| formula | symmetry | case | functional | remark | result |
|---|---|---|---|---|---|
| BaFI2In | P4/nmm, tetragonal | - | optB86b-vdW | - | magnetization M 0.0 μ_B/atom |
| C3HfNb2 | P63/mmc, hexagonal | - | r2SCAN | - | mass density 9.54 g cm⁻³; energy above the convex hull of competing phases 70 meV per atom; cohesive energy 7.74 eV atom⁻¹; total DOS at the Fermi energy 0.28 per eV per atom |
| AuGa4Ni | P4/mmm, tetragonal | - | r2SCAN | - | E_f -0.3 eV atom⁻¹ |
| GaPtSe | Pmn21, orthorhombic | - | r2SCAN | - | mass density 9.92 g cm⁻³; cohesive energy 4.18 eV atom⁻¹; total DOS at the Fermi energy 0.42 per eV per atom |
| CN3SrTh3 | Pm-3m, cubic | - | HSEsol | - | mean atomic volume 18 Å³/atom |
| In8MgSc7Te16 | C2/m, monoclinic | - | r2SCAN | - | E_f -1.0 eV atom⁻¹ |
| O6ScY3 | R3, rhombohedral | - | r2SCAN | - | bulk modulus B0 155 GPa |
| Ba2ZnWO6 | R-3m | - | r²SCAN+rVV10 | - | computed VBM–CBM gap 3.5 eV |
| MoO6Sr3 | R-3, rhombohedral | - | a learned potential, on a structure that the potential relaxed and DFT didn't | - | mean atomic volume of the structure optimised with a machine-learned potential and not with DFT 14.62 Å³/atom; E_f (MLIP energy and geometry, not DFT-relaxed) -2.846 eV atom⁻¹; MLIP energy above competing phases (MLIP-relaxed structure, no DFT relaxation) 38 meV per atom |
| O18Si5Sr6Ti | C2, monoclinic | - | HSE06 | - | computed VBM–CBM gap 6.1 eV |
| Al2Fe3Si3 | P-4n2, tetragonal | - | r2SCAN | - | mass density 5.22 g cm⁻³; energy above the convex hull of competing phases 127 meV per atom; cohesive energy 4.56 eV atom⁻¹ |
| LaOsRuSi2 | P4/nmm, tetragonal | - | r2SCAN | - | magnetization M 0.0 μ_B/atom |
| Hf5Hg4N4 | R-3m, rhombohedral | - | r2SCAN | - | mean atomic volume 16 Å³/atom |
| PdZn3 | I4/mmm, tetragonal | - | r2SCAN | - | mass density 9.05 g cm⁻³; energy above the convex hull of competing phases -11 meV per atom; cohesive energy 2.50 eV atom⁻¹; total DOS at the Fermi energy 0.20 per eV per atom |
| CaAs2O6 | P-31m | - | HSE06 | - | computed direct band gap 6.01 eV |
| Ti2Ni4Pd5Zn | P4/mmm | - | r2SCAN | the magnetic order is undecided | maximum local moment m_max 0.25 μB; magnetic polarization J 0.06 T; spin polarization ratio at the Fermi energy (absolute value) 58 %; E(lowest non-FM order) − E(FM) 1 meV per magnetic atom |
| Cu14H16Ni15Ti | P4, tetragonal | (001) slab | r2SCAN | on the TiNi4H5 side of (001), next to Ni | H2 dissociation barrier starting from the gas-phase molecule at the r2SCAN level 0.14 eV; dissociation barrier of adsorbed H2 (r2SCAN) 0.42 eV; transition-state energy ETS for dissociative adsorption of H2 (r²SCAN) 0.14 eV |
| MgCdPN3 | Pna21 | - | r2SCAN | - | mean atomic volume 12 Å³/atom |
| vanadium monoarsenide (VAs) | P63/mmc, hexagonal | - | PBEsol | - | magnetization M 0.0 μ_B/atom |
| N3OTi4 | Pm-3m, cubic | - | r2SCAN | - | mass density 5.44 g cm⁻³; energy above the convex hull of competing phases 59 meV per atom; cohesive energy 6.59 eV atom⁻¹; total DOS at the Fermi energy 0.47 per eV per atom |
| calcium metagermanate wollastonite | - | (100) slab, slab: large | the study of adsorption in HSE06 (starting from r²SCAN's structures) | - | ΔE_ads(OH) at the HSE06 level 2.16 eV |
| CsF8Ga4H3O4 | Pm, monoclinic | - | r2SCAN | - | mean atomic volume 11 Å³/atom |
| Ni8O7 | Fm-3m, cubic | - | r2SCAN | - | mass density 6.90 g cm⁻³; energy above the convex hull of competing phases 105 meV per atom; cohesive energy 4.78 eV atom⁻¹ |
| KMgSb | P4/nmm, tetragonal | - | r2SCAN | - | magnetization M 0.0 μ_B/atom |